DFT results

When Sr₈AgSn₂ (space group No. 12) is calculated with r2SCAN, the field gradient Vzz (Ag) is 4.15 ×10²¹ V/m², the field gradient's asymmetry (Ag) is 0.84, the field gradient Vzz (Sn) is -5.23 ×10²¹ V/m² and the field gradient's asymmetry (Sn) is 0.81.

We ran r²SCAN+rVV10 on HgZn₂In₂I₆ (space group No. 2) and found that its field gradient Vzz (Hg) is -11.4 ×10²¹ V/m², its field gradient's asymmetry (Hg) is 0.58, its quadrupole coupling size (Hg) is 107 MHz and its highest NQR line (Hg) is 56.3 MHz.

We ran r2SCAN on Hf₃IrGa₃ (space group No. 63) and found that its field gradient Vzz (Ir) is -12.3 ×10²¹ V/m², its field gradient's asymmetry (Ir) is 0.11, its quadrupole coupling size (Ir) is 244 MHz and its highest NQR line (Ir) is 122 MHz.

When MnPtIrO₆ (space group No. 163) is calculated with r²SCAN+U, the field gradient Vzz (Ir) is 13.4 ×10²¹ V/m² and the field gradient's asymmetry (Ir) is 0.00.

We ran r2SCAN on Ti3NiIr2In2Ga (space group Amm2) and found that its field gradient Vzz (Ir) is 22.2 ×10²¹ V/m² and its field gradient's asymmetry (Ir) is 0.38.

We ran r2SCAN on CsAuGa₂ (space group No. 63) and found that its field gradient Vzz (Au) is 23.8 ×10²¹ V/m² and its field gradient's asymmetry (Au) is 0.07.

When Ca₂Ir₃Zn (space group No. 166) is calculated with r2SCAN, the field gradient Vzz (Ir) is -25.9 ×10²¹ V/m² and the field gradient's asymmetry (Ir) is 0.60.

When Y3Mg3Pt2Ga (space group P-62m) is calculated with r2SCAN, the field gradient Vzz (Pt) is 18.4 ×10²¹ V/m² and the field gradient's asymmetry (Pt) is 0.00.